Calculated properties

CsBiTe2 in No. 166 was studied in r2SCAN+rVV10, where its shear modulus equals 16 GPa and its Young's modulus equals 40 GPa.

Cs2HgGe4 in No. 59 was studied in r2SCAN+rVV10, where its shear modulus equals 8 GPa and its Young's modulus equals 21 GPa.

Li2Mg5Ni3O10 in P1 was studied in r2SCAN, where its shear modulus equals 112 GPa and its Young's modulus equals 273 GPa.

Nb4SiTe2S2 in I4/mmm was studied in r2SCAN+rVV10, where its shear modulus equals 41 GPa and its Young's modulus equals 100 GPa.

La3Re2N6 in No. 139 was studied in r2SCAN, where its shear modulus equals 103.1 GPa and its Young's modulus equals 265 GPa.

Within PBE, GdPd2Al3 in No. 191 is found to have a shear modulus of 61 GPa and a Young's modulus of 154 GPa.

CoAu2Ga6 in No. 139 was studied in r2SCAN, where its shear modulus equals 28 GPa and its Young's modulus equals 77 GPa.

Within r2SCAN, thorium oxytelluride in No. 129 is found to have a shear modulus of 29 GPa and a Young's modulus of 68 GPa.

TiRuOsGe in F-43m was studied in r2SCAN, where its shear modulus equals 135 GPa and its Young's modulus equals 345 GPa.

Within r2SCAN, YBe2Si2 in No. 139 (nonmagnetic calculation) is found to have a shear modulus of 22 GPa and a Young's modulus of 60 GPa.

Within r2SCAN, EuIr2P2 in P3221 is found to have a shear modulus of 55 GPa and a Young's modulus of 146 GPa.

hafnium monoxide in No. 189 was studied in r2SCAN, where its shear modulus equals 140 GPa and its Young's modulus equals 347 GPa.

sodium hydroxide in No. 57 was studied in r2SCAN+rVV10, where its shear modulus equals 28 GPa and its Young's modulus equals 69 GPa.

FeCoBeP in P4/nmm was studied in PBE, where its shear modulus equals 128 GPa and its Young's modulus equals 327 GPa.

LaPt2 in No. 65 was studied in PBE, where its shear modulus equals 14.5 GPa and its Young's modulus equals 41 GPa.

KTlPbO2 in No. 12 was studied in r2SCAN+rVV10, where its shear modulus equals 19.5 GPa and its Young's modulus equals 49.7 GPa.

Zr2Ni2Sn in No. 127 was studied in r2SCAN, where its shear modulus equals 67 GPa and its Young's modulus equals 174 GPa.

MnCuGe in No. 160 was studied in r2SCAN, where its shear modulus equals 35 GPa and its Young's modulus equals 95 GPa.

Within r2SCAN, CrWN2 in Amm2 is found to have a shear modulus of 125.7 GPa and a Young's modulus of 327 GPa.

Ba2ZnPb in Fm-3m was studied in r2SCAN+rVV10, where its shear modulus equals 18 GPa and its Young's modulus equals 45 GPa.

V4Zn2O in No. 123 was studied in r2SCAN, where its shear modulus equals 63 GPa and its Young's modulus equals 161 GPa.

Ba2Mo5O6N3 in No. 115 was studied in r2SCAN, where its shear modulus equals 126 GPa and its Young's modulus equals 317 GPa.

NaTl2CoCl6 in No. 225 (nonmagnetic calculation) was studied in r2SCAN+rVV10, where its shear modulus equals 15.8 GPa and its Young's modulus equals 40.9 GPa.

Within r2SCAN, SrRu2P2 in No. 139 is found to have a shear modulus of 54 GPa and a Young's modulus of 135 GPa.